{"compound": "SiO₂ (amorphous, surface OH: 4.1 nm⁻²)", "system": "band of the Si-O stretch of OH bonded to Si (the 2nd highest in wavenumber of 3 such; one mode per cell) at the reacting site after the step O-SiHCl2* + H2O → O-SiHCl(OH)* + HCl (earlier: SiHCl3 binds at O-H and loses Cl as HCl), in-plane cell area of 1.5 nm²", "method": "PBEsol", "remark": "not checked against measurements; one small patch, and a learned potential made the glass; the product may have lower forms; rough, from few k-points", "infrared intensity per cell, sum of the two in-plane polarizations [km/mol]": 50}
{"compound": "WC", "space_group": "P6̄m2", "system": "freestanding NW (wire axis ∥ [21̄1̄0], D = 0.85 nm), wire stoichiometry W₈C₈, 16 atoms in the 1D unit cell", "method": "PBEsol on rescaled r2SCAN geometries", "remark": "functionals differ widely on its moments; its moments gain little, and may vanish with more k-points", "highest atom-resolved magnetic moment [μ_B]": 0.06, "lowest signed atom-resolved magnetic moment (positive along the largest moment) [μ_B]": -0.01, "sum of local magnetic moments per 16-atom cell [μ_B]": 0.09}
{"compound": "zinc-blende AlP", "space_group": "F4̄3m", "system": "substitutional beryllium on the aluminum site, net charge -1 e", "method": "r2SCAN", "off-center displacement of Be [Å]": 0.00}
{"compound": "low-density a-InGaZnO₄ (ρ = 5.24 g/cm³)", "system": "O atom (of a hydroxyl; neighbours Zn at 2.20 Å (which has 4 O), In at 2.21 Å (5 O), In at 2.26 Å (5 O); H at 0.975 Å; 0.97 Å from the defect) at interstitial H (charge +1; as a hydroxyl; nearest metals Zn at 2.6 Å, In at 2.6 Å, In at 2.7 Å, Zn at 2.9 Å and Zn at 3.1 Å), 1 eV broadening, energies calibrated against the measured ZnO peak", "method": "LAK with a full core hole on r2SCAN geometries", "remark": "not checked against measurements; a learned potential made the glass", "O K-edge XANES peak cross-section (only peak) [Mb]": 1.40}
{"compound": "Rh grown pseudomorphically on the clean (100) surface of cubic TaN", "method": "r2SCAN+rVV10", "remark": "this method missed its lab check on wetting; depends on the slab's thickness, as the crystal is unstable; includes a change of the substrate itself; a soft, vacancy-free slab, unlike the real crystal; the slab's layers can slide, which moves energies by 0.2 eV", "energy change per atom on transferring metal from its unstrained bulk to monolayer 1 (negative when it wets) [eV]": 0.22, "surface energy change Δγ at 1 ML, with the film metal referenced to its bulk [J m-2]": 0.36, "average energy per atom to desorb the whole first monolayer as free atoms [eV]": 5.57}
{"compound": "the reaction Ru(CH2CHCHCH2)(PhEt)* + O* → Ru(cyclo[C(CH2CH2)CHCHCHCHCH])(CH2CHCHCH2)* + OH* on Ru(10-15)", "system": "PhEt: ethylbenzene", "method": "harmonic transition-state theory on r2SCAN+rVV10//rev-vdW-DF2", "remark": "the same calculation in rev-vdW-DF2 missed its lab check on barriers; a bond is so stretched that an adsorbate may be little more than its pieces; only an estimate, as no saddle converged; further bonds break past the saddle", "log10 of the reverse rate constant in s⁻¹ at 300 °C, per site at unit coverages": -12.0}
{"compound": "gaseous SnOBr2", "system": "name: dibromooxotin", "method": "ωB97X-D3(BJ)", "ZPE [eV]": 0.110}
{"compound": "vapor-phase Al(NH₂)₃ splitting into neutral Al(NH₂)₂ and NH₂ fragments", "method": "r2SCAN-D4//ωB97X-D3(BJ)", "remark": "not checked against measurements", "D_0 [eV]": 4.32}
{"compound": "bare W(110)", "system": "reacted PhSH (split into C6H5S (on W) and H (on W)), coverage 0.88 per nm²", "method": "r2SCAN on r2SCAN+rVV10 geometries", "remark": "other products may be lower", "work function after adsorption [eV]": 4.10}
{"compound": "ZnTe", "space_group": "F4̄3m", "system": "1/2[110](001) slip, slip between atomic layers separated by 1.53 Å", "method": "LDA on r2SCAN geometries", "remark": "not checked against measurements", "γ_usf with in-plane atomic positions held fixed and relaxation along the plane normal [mJ/m²]": 1465}
{"compound": "Σ11 (995)/(-3 -3 13)[1-10] asymmetric tilt grain boundary in fcc Cu", "method": "r2SCAN", "remark": "this method missed its lab check; may depend on the cell's size", "grain boundary energy per unit area [J m-2]": 0.689, "areal excess volume [Å]": 0.11}
{"compound": "Ge diffusion in the fcc Al matrix, away from grain boundaries", "method": "RPBE", "remark": "the same calculation in r2SCAN missed its lab check", "Ge_Al–V_Al pair migration barrier [eV]": 0.61}
{"compound": "the reaction Mo((CH3)3CN)2Cl2(g) + 9 H2O2(g) → Mo(s) + 2 CH3CN(g) + 4 CO(g) + 2 HCl(g) + 14 H2O(g)", "method": "optB88-vdW//rev-vdW-DF2", "remark": "this method missed its lab check, putting depositions too far uphill", "ΔE_elec of reaction [eV]": -18.41, "Δ_rG at 200 °C, p_i = 1 bar for every gas [eV]": -27.77, "Δ_rG at 300 °C, p_i = 1 bar for every gas [eV]": -29.54, "Δ_rG at 400 °C, p_i = 1 bar for every gas [eV]": -31.28}
{"compound": "SiO₂/4H-SiC (polar faces)", "system": "added C atom (bonded to 2 C at 1.38 to 1.45 Å and 1 Si at 1.86 Å; 2.4 Å into the 4H-SiC from the interface at the C face (000-1) of 4H-SiC) at interstitial C (charge 0; 2.4 Å into the 4H-SiC from the interface at the C face (000-1) of 4H-SiC) in a stack", "method": "HSE06", "remark": "one small model of the interface", "IAO-derived net atomic charge q(C) in the ground state [e]": -0.29}
{"compound": "Be-alloyed rock-salt MgO containing 2 Be in place of Mg per 16 formula units", "system": "one quasi-random cell, (001) film clamped to the lattice of NbN, space group P1, pseudocubic axes a ≤ b", "method": "PBEsol", "remark": "the same calculation in PBEsol on the r2SCAN+rVV10 structure missed its lab check", "high-frequency dielectric constant along a": 3.27, "electronic dielectric constant ε_∞ along b": 3.28, "ε_∞ along c": 3.16}
{"compound": "thermal ALD of Ni2Si on Ni-terminated δ-Ni2Si(100) (axes b < a < c) from Ni(CH2CHCH2)Cp, then SiH2I2", "system": "doses: 10 Pa for 2 s then 100 Pa for 10 s, with 5 s purges", "method": "a mean-field microkinetic model on r2SCAN+rVV10//rev-vdW-DF2 (worse than guessing on published processes)", "remark": "this model missed its lab check; growth from the precursor alone may be false; the precursor already loosens a ligand as it lands; the model has no sink for the precursor's carbon, so any that stays limits growth; some by-products' volatility is assumed; saturation is unsure, as dense layers rebuild the surface; no growth of Ni2Si, with solid SiC favoured; that may be false, as this functional puts deposition too far uphill; a gap in growth may be false, as a full layer can jam in the model", "net Ni atom uptake per ALD cycle at 100 °C [atoms/nm²]": 0.031, "net Si atom uptake per ALD cycle at 100 °C [atoms/nm²]": 0.063}
{"compound": "bond scission of adsorbed BH₂F that gives BHF* and H* on rhodium (211)", "method": "optB88-vdW//rev-vdW-DF2", "remark": "not checked against measurements", "ΔE_r (each adsorbed species calculated separately) [eV]": 0.42}
{"compound": "gas-phase ion-pair formation e⁻ + RhCp(CO)(CNMe) → RhCp(CNMe)⁻ + CO⁺ + e⁻", "system": "CNMe: methyl isocyanide", "method": "PBE0-D3(BJ)//ωB97X-D3(BJ)", "remark": "not checked against measurements", "thermochemical onset at 0 K [eV]": 15.35}
{"compound": "reaction Si2H6* + Br* → SiH3SiH2* + HBr* on Si-terminated ZrSi2(021) (axes c < a < b)", "method": "r2SCAN+rVV10//rev-vdW-DF2", "remark": "the same calculation in rev-vdW-DF2 missed its lab check; a pose with a barely broken bond is lower; probably too high; only an estimate, as no saddle converged", "energy barrier measured from the isolated adsorbed reactants [eV]": 1.03}
{"compound": "interstitial O in amorphous In-Ga-Zn oxide (In:Ga:Zn = 1:2:1)", "system": "at a site where it rests at charge 0 as a peroxide ion, with O bonded to Ga at 1.97 Å, Zn at 2.06 Å, and O bonded to In at 2.15 Å, In at 2.16 Å", "method": "r2SCAN", "remark": "a learned potential made the glass; not checked against measurements, and a related check on crystals missed; a single hole may be bound too weakly; one site in one model", "effective electron correlation energy (U) [eV]": -0.97}
{"compound": "V2N", "space_group": "P-31m", "system": "Ru migration by the vacancy mechanism, on V's site, paired with a vacancy of V, rich limits set by the pure elements or spontaneous vacancies, ignoring other compounds", "method": "optB86b-vdW on r2SCAN geometries", "remark": "the same calculation in r2SCAN missed its lab check; a lower path may be missing; diffusion in real samples may be far faster", "activation energy of diffusion with equilibrium vacancies, V-rich [eV]": 5.12, "activation energy of diffusion with equilibrium vacancies, N-rich [eV]": 3.48}
{"compound": "bare Si(100), with buckled dimers (p(2×2))", "system": "Ti atom (bonded to 4 N, and to 2 Si of the surface) of intact adsorbed Ti(NMe2)4, coverage 0.85 per nm²", "method": "r2SCAN+rVV10", "remark": "partly dissociated, with a bond stretched by over 18%", "d_min(Ti–N) [Å]": 1.93, "max. Ti-N bond distance [Å]": 2.27, "minimum adsorbate–substrate bond length d(Ti–Si) [Å]": 2.99, "maximum Ti–Si bond distance to the substrate [Å]": 3.03, "height h above the top non-H atom of the adsorbate-free slab [Å]": 2.0}
{"compound": "gas-phase bond fission of IrI(CO) yielding Ir(CO) + I", "method": "CCSD(T)//ωB97X-D3(BJ)", "remark": "not checked against measurements; a ground state's spin is unsure", "D_0 [eV]": 2.18}
{"compound": "CH₃OH* on Al-terminated Al₃Ti(110)", "method": "r2SCAN+rVV10//rev-vdW-DF2", "remark": "the same calculation in rev-vdW-DF2 missed its lab check on binding energies", "G_ads (harmonic), 10 Pa, 200 °C [eV]": 0.40, "G_ads (harmonic), 10 Pa, 300 °C [eV]": 0.63, "G_ads (harmonic), 10 Pa, 400 °C [eV]": 0.86}